[DFT (LDA)] AgS₂ (silver sulfide) (P2/c), neutral S-site vacancy (site 2 of 2), sulfur-rich, 24 atoms/cell (remark: doubtful: it includes the strain energy of another functional's geometry): formation energy = 1.81 eV
[r2SCAN+SOC] TaNb₂CN₂ (P3m1), neutral Nb-site vacancy (site 1 of 4), 48-atom supercell, referenced to the pure elements (remark: doubtful: it includes the strain energy of another functional's geometry): formation energy = 3.67 eV
[DFT (PBEsol)] TaWN (tantalum tungsten nitride) (P31m), neutral N-site vacancy (site 2 of 2), 27-atom supercell, referenced to the pure elements: formation energy = 2.26 eV
[vdW-DF-C09] InGaAl4As6 (Cm), neutral As vacancy (site 1 of 6), 36-atom cell, from the pure elements (remark: doubtful: it includes the strain energy of another functional's geometry): formation energy = 3.65 eV
[DFT (PBEsol)] MoSi₅C₆ (P3m1), neutral Si-site vacancy (site 3 of 5), 48-atom supercell, referenced to the pure elements: formation energy = 7.09 eV
[DFT (r2SCAN)] Mg₂ScTi₃S₈ (magnesium scandium titanium sulfide) (R3̄m), neutral antisite Sc on the Ti sublattice, 28-atom supercell, referenced to the pure elements: formation energy = -1.59 eV
[hybrid DFT (HSE06)] Ba₂Pd₆SnP (barium palladium tin phosphide) (R3̄m), neutral antisite Sn on the Pd sublattice, 30-atom supercell, referenced to the pure elements (remark: doubtful: it includes the strain energy of another functional's geometry): formation energy = 1.21 eV
[DFT (PBEsol)] CdSn₄Te₅ (cadmium tin telluride) (I4/mmm), neutral Te-site vacancy (next to 1 Cd and 5 Sn), 50-atom supercell, referenced to the pure elements: formation energy = 1.99 eV
[DFT (r2SCAN)] TaVPt₁₄ intermetallic (P4/mmm), neutral Pt-site vacancy (site 1 of 5), 32-atom supercell, referenced to the pure elements: formation energy = 0.89 eV
[DFT (PBEsol)] MnSb₄Se₇ (C2/m), neutral Cu interstitial defect, 36-atom supercell, referenced to the pure elements (remark: not the ground state): formation energy = 0.67 eV
[hybrid DFT (HSE06)] Ca2RhGeSn (C2/m), neutral Rh vacancy, 30-atom cell, from the pure elements (remark: doubtful: it includes the strain energy of another functional's geometry): formation energy = 2.57 eV
[hybrid DFT (HSE06)] SrRu₂P₂ (strontium ruthenium phosphide) (I4/mmm), neutral B interstitial defect, 25-atom supercell, referenced to the pure elements (remark: doubtful: it includes the strain energy of another functional's geometry): formation energy = 1.38 eV
[hybrid DFT (HSE06)] Ru₃Co intermetallic (P6̄m2), neutral Ru-site vacancy (next to 12 Ru), cobalt-rich, 36 atoms/cell (remark: doubtful: it includes the strain energy of another functional's geometry): formation energy = 1.67 eV
[DFT (LDA)] In7PAs4Sb2 (R3m), neutral In vacancy (site 7 of 7), 42-atom cell, from the pure elements (remark: doubtful: it includes the strain energy of another functional's geometry): formation energy = 4.10 eV
[DFT (r2SCAN)] Ag₇Cu₂ intermetallic (R3̄), neutral Ag-site vacancy (next to 6 Ag and 6 Cu), copper-rich, 36 atoms/cell: formation energy = 0.98 eV
[DFT (r2SCAN)] La5ZnPb3 (P63/mcm), neutral Pb-on-Zn antisite, 36-atom cell, from the pure elements: formation energy = -0.87 eV
[WC] PdAu3Ag5Sn3 (P3m1), neutral Ag vacancy (site 3 of 5), 48-atom cell, from the pure elements (remark: doubtful: it includes the strain energy of another functional's geometry): formation energy = 1.42 eV
[DFT (PBEsol)] Cd2Zn2S3Se (P2), neutral Se vacancy, 32-atom cell, from the pure elements: formation energy = 2.74 eV
[r2SCAN+D4] SrCaAg₂As₂ (strontium calcium silver arsenide) (P3̄m1), neutral antisite Ag on the As sublattice, 24-atom supercell, referenced to the pure elements (remark: doubtful): formation energy = 2.57 eV
[DFT (LDA)] InGa₃Sb₄ (indium gallium antimonide) (R3m), neutral Sb-site vacancy (site 1 of 8), 48-atom supercell, referenced to the pure elements (remark: doubtful: it includes the strain energy of another functional's geometry): formation energy = 3.33 eV
[hybrid DFT (HSE06)] lithium strontium orthosilicate (I4̄2m), neutral Li-site vacancy, 32-atom supercell, referenced to the pure elements (remark: doubtful: it includes the strain energy of another functional's geometry): formation energy = 5.32 eV
[DFT (r2SCAN)] CdHg₂Te₃ (cadmium mercury telluride) (P3m1), neutral Cd-site vacancy (site 1 of 2), 36-atom supercell, referenced to the pure elements (remark: doubtful): formation energy = 2.48 eV
[r2SCAN+D4] Cd₃ZnS₄ (cadmium zinc sulfide) (Pm), neutral Cd-site vacancy (site 6 of 6), 32-atom supercell, referenced to the pure elements (remark: doubtful: it includes the strain energy of another functional's geometry): formation energy = 4.55 eV
[optB88-vdW] Sc₆ZnIn intermetallic (P4/mmm), neutral B interstitial defect, 32-atom supercell, referenced to the pure elements (remark: doubtful: it includes the strain energy of another functional's geometry): formation energy = -0.19 eV
[DFT (r2SCAN)] V₅P₃ (vanadium phosphide) (P6₃/mcm), neutral vanadium-site vacancy (15-fold site), phosphorus-rich, 32 atoms/cell: formation energy = 0.32 eV
[r2SCAN+D3(BJ)-ATM] KNa₂AsS₄ (I4̄2m), neutral antisite As on the Na sublattice, 32-atom supercell, referenced to the pure elements: formation energy = 3.97 eV
[hybrid DFT (HSE06)] Ca₂AgZn₄Ge₃ (calcium silver zinc germanide) (P4̄m2), neutral Ge-site vacancy (5-fold site), 30-atom supercell, referenced to the pure elements (remark: doubtful: it includes the strain energy of another functional's geometry): formation energy = 1.28 eV
[MS-B86bl] SnGe (P21), neutral Sn vacancy (site 2 of 3), 24-atom cell, Sn-rich (remark: doubtful: it includes the strain energy of another functional's geometry): formation energy = 1.56 eV
[DFT (PBEsol)] Cd3Hg3SeTe5 (P1), neutral Cd vacancy (site 3 of 3), 24-atom cell, from the pure elements: formation energy = 2.16 eV
[rVV10] PdNi₅Se₈ (palladium nickel selenide) (I4̄m2), neutral Ni-site vacancy (4-fold site), 28-atom supercell, referenced to the pure elements (remark: doubtful: it includes the strain energy of another functional's geometry): formation energy = 0.72 eV
[hybrid DFT (HSE06)] Mg₄Pd₃ intermetallic (R3̄), neutral Mg-site vacancy (next to 2 Mg and 6 Pd), palladium-rich, 28 atoms/cell (remark: doubtful: it includes the strain energy of another functional's geometry): formation energy = -1.25 eV
[N12] SrCaGaSi (Amm2), neutral Si-on-Ga antisite, 28-atom cell, from the pure elements (remark: doubtful: it includes the strain energy of another functional's geometry): formation energy = -0.01 eV